First-principles data

Ga<sub>2</sub>Ta<sub>3</sub>N (P4<sub>1</sub>32, #213), interstitial He
functional: r2SCAN
binding energy E<sub>b</sub> of one inserted He atom: -4.30 eV
excess volume of the cell with one added He atom over the pristine cell: 7.2 Å³
total magnetic moment of the cell with one extra He atom relative to the pristine cell: 0.00 μB

Pd<sub>2</sub>LaSb<sub>2</sub> (P4/nmm, #129)
functional: r2SCAN+rVV10
average volume per atom: 22.7 Å³/atom

SnThPo (I4/mmm, #139)
functional: r2SCAN
mass per unit volume: 9.91 g/cm3
decomposition energy ΔE<sub>d</sub> (compound minus competing phases): -106 meV atom⁻¹
atomization energy per atom: 4.73 eV atom⁻¹
density of states at the Fermi level: 0.17 per eV per atom

Zr<sub>2</sub>Sc<sub>3</sub>N<sub>4</sub> (R-3m, #166), neutral N vacancy defect
functional: r2SCAN
net moment change per monovacancy (ΔM<sub>vac</sub>): 0.03 μB

Mg<sub>2</sub>GeSiN<sub>4</sub> (Pmn2<sub>1</sub>, #31)
functional: r2SCAN
conduction-band effective mass: 0.32 m0

ZrNa<sub>2</sub>Te<sub>3</sub> (C2/m, #12)
functional: r2SCAN+rVV10
modulus of rigidity: 19 GPa
elastic modulus (E): 48 GPa

B2 InNi, (110) facet
functional: r2SCAN
remark: on (110), O next to In, H to Ni
dissociation barrier of adsorbed H<sub>2</sub>O (r2SCAN): 1.06 eV
activation barrier E<sub>a</sub> for dissociative adsorption of H<sub>2</sub>O(g) calculated with the r2SCAN functional: 0.82 eV
energy of the H<sub>2</sub>O dissociation transition state with the r2SCAN functional: 0.815 eV

MoO3 (P-62m)
functional: r2SCAN+U
net magnetic moment μ: 0.00 μB/atom

PdY<sub>3</sub>Ge<sub>3</sub> (C2/m, #12)
functional: r2SCAN
net magnetic moment μ: 0.00 μB/atom

Ba2VO4 (P21/c)
functional: r2SCAN+U
Gibbs free energy of OH adsorption: -1.36 eV
reaction Gibbs energy ΔG of the OH-to-O step: -0.52 eV
unsigned offset of the step free energy ΔG(OH → O) from 1.6 eV: 2.12 eV

CdAg<sub>2</sub>SiSeS<sub>3</sub> (P1, #1), (101) facet
functional: r2SCAN
surface energy: 0.37 J/m^2

Os<sub>2</sub>Ta<sub>2</sub>Tb (I4/mmm, #139)
functional: r2SCAN
ΔE<sub>f</sub>: -0.37 eV atom⁻¹